Simulation summary

Au2Ag (P-3m1, trigonal), (0001) surface plane, 7.0 Å thick film by r²SCAN → specific surface energy 0.74 J/m²
PdCoOSe (R3m), (11-20) surface, 4.8 Å film by PET-MAD-S 1.6 (machine-learned potential) → specific surface energy 0.84 J/m²
CrB-type NiB, (100) surface plane, 4.3 Å thick film by BLYP (remark: doubtful: it includes the strain energy of another functional's geometry) → specific surface energy 1.85 J/m²
Pd (Fm-3m, cubic), (001) surface plane, 17.7 Å thick film by GGA-PBEsol (remark: doubtful: it includes the strain energy of another functional's geometry) → specific surface energy 1.93 J/m² [experiment: Pd (fcc, Fm-3m): mean surface energy = 2.1 J/m²]
PdNiGeSi (Pmn21), (100) surface, 6.7 Å film by r²SCAN → specific surface energy 1.41 J/m²
MgZnO2 (P3m1, trigonal), (11-20) surface plane, 8.2 Å thick film by LDA (remark: doubtful: it includes the strain energy of another functional's geometry) → specific surface energy 1.55 J/m²
Ga5P2As2Sb (R3m, rhombohedral), (11-20) surface plane, 8.1 Å thick film by MACE-MPA-0 (machine-learned potential) → specific surface energy 0.51 J/m²
TlBiSeTe (R3m, rhombohedral), (11-20) surface plane, 6.5 Å thick film by PET-OMat-S (machine-learned potential) → specific surface energy 0.37 J/m²